Calculated properties

monoclinic ZrO2 (space group P21/c, monoclinic), fluorine–hafnium defect pair (F(O)–Hf(Zr)), charge 0, spin 1/2, on the O site with 3 Zr at a mean 2.09 Å, about C1 symmetry, nucleus: Zr with 7 O at 2.04 to 2.28 Å, 3.37 Å from the atom with the most spin by DD-PBE0 on HSE06 geometries (remark: hardly checked against measurements for such a metal; the orbital term is left out, and may be large; the isotropic part lacks core polarization) → ⁹¹Zr dipolar hyperfine term T (A∥ = a_iso + 2T) -1.39 MHz
hafnium zirconium oxide (HfZrO4) (space group Pc, monoclinic), rhodium at the hafnium position (Rh(Hf)), polar orthorhombic phase, Hf and Zr in alternate (001) planes, charge 0, spin 1/2, about C1 symmetry, nucleus: Zr with 7 O at 2.06 to 2.29 Å, 3.62 Å from the atom with the most spin by DD-PBE0 on HSE06 geometries (remark: hardly checked against measurements for such a metal; the isotropic part lacks core polarization) → ⁹¹Zr dipolar hyperfine term T (A∥ = a_iso + 2T) -2.47 MHz
zircon-type ZrSiO4, hydrogen interstitial (H(i)), charge 0, spin 1/2, about C1 symmetry, nucleus: Zr with 8 O at 2.16 to 2.34 Å and 1 H at 2.53 Å, with the most spin by PBEsol on HSE06 geometries (remark: hardly checked against measurements for such a metal; this charge is never the stable one; the orbital term is left out, and may be large; the isotropic part lacks core polarization) → ⁹¹Zr dipolar hyperfine term T (A∥ = a_iso + 2T) 19.6 MHz